Calculated properties

formula, system, theory, remark, result
decomposition of surface-bound MoOF to surface-bound MoO and fluorine adatom on Mo(110), -, harmonic transition-state theory on optB88-vdW//rev-vdW-DF2, the same calculation in rev-vdW-DF2 missed its lab check on barriers, "log10 of the forward rate constant in s⁻¹ at 200 °C 4.5; log10 of the forward rate constant in s⁻¹ at 300 °C 5.9; log10 of the forward rate constant in s⁻¹ at 400 °C 6.9; log10 kb (s⁻¹ per site, unit coverages) at 300 °C 10.5"
the reaction cyclo[CCHCHCHCH]* → cyclo[CCCHCHCH]* + H* on Ni/Si-terminated NiSi(111), -, harmonic transition-state theory on rev-vdW-DF2, this method missed its lab check on barriers, "log10 of the forward rate constant in s⁻¹ at 200 °C 5.7; log10 of the forward rate constant in s⁻¹ at 300 °C 7.0; log10 of the forward rate constant in s⁻¹ at 400 °C 7.9; log10 kb (s⁻¹ per site, unit coverages) at 300 °C 1.3"
conversion of the adsorbed aluminum complex Al(acac)(CH₃)₂ to Al(CH₃)₂* and acac* on RhAl(110) terminated by a plane of aluminum and rhodium atoms, acac: acetylacetonate, harmonic transition-state theory on RPBE//rev-vdW-DF2, "only an estimate, as no saddle converged; the reactant is unbound in this method, so this means little", log10 of the forward rate constant in s⁻¹ at 200 °C 7.3; log10 of the forward rate constant in s⁻¹ at 300 °C 8.8; log10 of the forward rate constant in s⁻¹ at 400 °C 9.8
Si₃H₈* → SiH₃SiH₂* + SiH₃* on the Si-terminated C49-TiSi₂(021) surface (a < c < b), -, harmonic transition-state theory on RPBE//rev-vdW-DF2, "an adsorbate has partly split; further bonds break past the saddle; the reactant is unbound in this method, so this means little", log10 of the forward rate constant in s⁻¹ at 200 °C 11.4; log10 of the forward rate constant in s⁻¹ at 300 °C 11.7; log10 of the forward rate constant in s⁻¹ at 400 °C 11.8